DFT results

the gas-phase dissociative ionization e⁻ + Mo(EtCp)(CO)2(NO) → Mo(EtCp)(CO)(NO)⁺ + CO + 2 e⁻; r²SCAN-D4//ωB97X-D3(BJ) (remark: not checked against measurements; the double hybrid and the other functionals disagree); thermochemical threshold at 0 K 9.18 eV
electron-impact ion-pair formation from gas-phase WClBr2 giving WClBr⁺ and Br⁻; PBE0-D3(BJ)//ωB97X-D3(BJ) (remark: not checked against measurements); thermochemical threshold at 0 K 8.49 eV
the gas-phase dissociative electron attachment e⁻ + RhF2(OH) → RhF2 + OH⁻; ωB97M-V//ωB97X-D3(BJ) (remark: not checked against measurements); thermochemical threshold at 0 K 0.11 eV
gas-phase dissociative ionization e⁻ + PCl2(NEtMe) → PCl2⁺ + NEtMe + 2 e⁻; PBE0-D3(BJ)//ωB97X-D3(BJ) (remark: not checked against measurements); thermochemical threshold at 0 K 11.64 eV
gas-phase dissociative ionization e⁻ + MoCp(CO) → Mo(CO)⁺ + Cp + 2 e⁻; ωB97M-V//ωB97X-D3(BJ) (remark: not checked against measurements; a ground state's spin is unsure); thermochemical threshold at 0 K 10.26 eV
electron-impact ion-pair formation from gas-phase CoOCl2 giving CoOCl⁺ and Cl⁻; r²SCAN-D4//ωB97X-D3(BJ) (remark: not checked against measurements; a ground state's spin is unsure); thermochemical threshold at 0 K 9.41 eV
dissociative ionization of gas-phase IrClBr by electron impact to give IrBr⁺ + Cl + 2e⁻; ωB97M-V//ωB97X-D3(BJ) (remark: not checked against measurements); thermochemical threshold at 0 K 12.77 eV
gas-phase dissociative electron attachment e⁻ + HfCp2F2 → HfCpF2 + Cp⁻; r²SCAN-D4//ωB97X-D3(BJ) (remark: not checked against measurements); thermochemical threshold at 0 K 2.12 eV
reaction MnO(OH)2(g) + e⁻ → Mn(OH)2⁻(g) + O(g); PBE0-D3(BJ)//ωB97X-D3(BJ) (remark: not checked against measurements); thermochemical threshold at 0 K 2.32 eV
gas-phase ion-pair formation e⁻ + Ir(EtCp)(CO) → Ir(EtCp)⁻ + CO⁺ + e⁻; ωB97M-V//ωB97X-D3(BJ) (remark: not checked against measurements; a ground state's spin is unsure); thermochemical threshold at 0 K 15.93 eV
the gas-phase dissociative electron attachment e⁻ + InCl3(OMe2) → InCl3⁻ + Me2O; ωB97M-V//ωB97X-D3(BJ) (remark: not checked against measurements); thermochemical threshold at 0 K -1.38 eV
ionizing electron–AsH2(NCO) collision producing AsH2 + NCO⁺ + 2e in the gas phase; r²SCAN-D4//ωB97X-D3(BJ) (remark: not checked against measurements); thermochemical threshold at 0 K 14.77 eV
reaction BrNO(g) + e⁻ → NO⁻(g) + Br(g); ωB97M-V//ωB97X-D3(BJ) (remark: not checked against measurements); thermochemical threshold at 0 K 0.87 eV
the gas-phase dissociative electron attachment e⁻ + NF2Br → NF2 + Br⁻; PBE0-D3(BJ)//ωB97X-D3(BJ) (remark: not checked against measurements); thermochemical threshold at 0 K -2.32 eV
I⁻ production by DEA to gas-phase AlBr2I with AlBr2 as the neutral fragment; CCSD(T)//ωB97X-D3(BJ) (remark: not checked against measurements); thermochemical threshold at 0 K 0.43 eV
dissociative ionization of gas-phase CrO2Cl by electron impact to give CrO2⁺ + Cl + 2e⁻; PBE0-D3(BJ)//ωB97X-D3(BJ) (remark: not checked against measurements; the double hybrid and the other functionals disagree); thermochemical threshold at 0 K 13.42 eV
gas-phase dissociative electron attachment e⁻ + SiCpCl → SiCl + Cp⁻; B2GP-PLYP-D3(BJ)//ωB97X-D3(BJ) (remark: not checked against measurements); thermochemical threshold at 0 K 1.39 eV
reaction Os(OH)4(g) + e⁻ → Os(OH)3⁺(g) + OH(g) + 2e⁻; B2GP-PLYP-D3(BJ)//ωB97X-D3(BJ) (remark: not checked against measurements; a ground state's spin is unsure); thermochemical threshold at 0 K 10.95 eV
gas-phase ion-pair formation e⁻ + GeMe3(NHMe) → GeMe2(NHMe)⁺ + CH3⁻ + e⁻; r²SCAN-D4//ωB97X-D3(BJ) (remark: not checked against measurements); thermochemical threshold at 0 K 8.99 eV
the gas-phase dissociative ionization e⁻ + BMe2(OtBu) → BMe(OtBu) + CH3⁺ + 2 e⁻; ωB97M-V//ωB97X-D3(BJ) (remark: not checked against measurements); thermochemical threshold at 0 K 14.06 eV
the gas-phase dissociative electron attachment e⁻ + Co(acac)2 → Co(acac)⁻ + acac, acac: acetylacetonato; ωB97M-V//ωB97X-D3(BJ) (remark: not checked against measurements); thermochemical threshold at 0 K 4.20 eV
gas-phase dissociative electron attachment e⁻ + WCpH2 → WH2 + Cp⁻; ωB97M-V//ωB97X-D3(BJ) (remark: not checked against measurements; a ground state's spin is unsure); thermochemical threshold at 0 K 2.55 eV
the gas-phase dissociative electron attachment e⁻ + GaHEt2 → GaEt2⁻ + H; ωB97M-V//ωB97X-D3(BJ) (remark: not checked against measurements); thermochemical threshold at 0 K 2.35 eV
electron-impact ion-pair formation from gas-phase NHCl2 giving NCl2⁺ and H⁻; PBE0-D3(BJ)//ωB97X-D3(BJ) (remark: not checked against measurements); thermochemical threshold at 0 K 12.69 eV